When Hg3Sn3Se2Te4 (Cm, no. 8) is calculated with PBEsol, the ΔE_f is -0.21 eV per atom.
We ran rSCAN on full-Heusler SnNi2Lu (with the lattice vectors of UNi2Sn) and found that its total magnetic moment per atom is 0.00 μB per atom.
We ran HSE06 on perovskite potassium tantalum oxide (under biaxial strain of -1% in the (110) plane) and found that its density ρ is 7.113 g/cc, its average nearest-neighbor distance is 2.144 Å, its smallest first-neighbour distance of tantalum is 1.974 Å, its largest Ta–ligand distance in the first coordination shell is 1.991 Å and its strain perpendicular to the (110) plane is 0.659 %. When unstrained KTaO3 (perovskite, Pm-3m) is measured, the density is 6.97 g/cm³.
When ordered AlSe0.5S0.5 (P-3m1, no. 164) is calculated with r2SCAN+D3(BJ), the density ρ is 2.951 g/cc, the average nearest-neighbor distance is 2.373 Å, the lattice constant a is 3.646 Å, the unit-cell edge length c is 16.13 Å and the mean Al-site bond distance (CN = 4) is 2.423 Å.